crystal, system, method, density of states within about 0.4 eV of the Fermi energy [states/eV per atom]
B2 CaPd, "neutral Pd monovacancy (V_{Pd}), 32-atom host supercell", PBEsol, 0.381